compound & symmetry & case & functional & remark & surface energy per unit area [J/m^2] \\
\hline
Y$_{3}$AsS$_{2}$ (10$\bar{1}$0) surface & P$\bar{3}$m1, No. 164 & 6.8 Å slab & r²SCAN+rVV10 & - & 1.42 \\
Ti$_{2}$WB$_{2}$ (100) surface & P4/mbm, No. 127 & 9.0 Å slab & GGA-PBEsol & - & 3.70 \\
LaAu$_{2}$Ag$_{2}$ (101) surface & I4/mmm, No. 139 & 11.5 Å slab & LDA & doubtful: it includes the strain energy of another functional's geometry & 1.28 \\
ZrNi2Sn & Fm-3m & (110) surface, 6.6 Å film & BEEF-vdW & - & 1.54 \\
Pb$_{5}$S$_{2}$Se$_{3}$ (100) surface & Immm, No. 71 & 8.5 Å slab & r²SCAN+SOC & - & 0.23 \\
delafossite CuAlO2 & R-3m & (11-20) surface, 7.1 Å film & r²SCAN+D3(BJ) & - & 1.85 \\
MgZrRh (001) surface & Pnma, No. 62 & 4.1 Å slab & r²SCAN+rVV10 & doubtful: it includes the strain energy of another functional's geometry & 2.06 \\
Pd2P & Fm-3m & (111) surface, 9.8 Å film & r²SCAN & - & 0.79 \\